## monoclinic NbAsP (Cm), uniaxial strain ε = -1.5% along [010]
PBEsol results
distance from arsenic to the furthest atom in its first coordination sphere: 3.339 Å
average transverse strain: 0.320 %

## monoclinic FeAsS (P21/c), ε_biax = -2% in the (100) plane
LDA results
distance from arsenic to the furthest atom in its first coordination sphere: 2.365 Å
strain perpendicular to the (100) plane: 0.753 %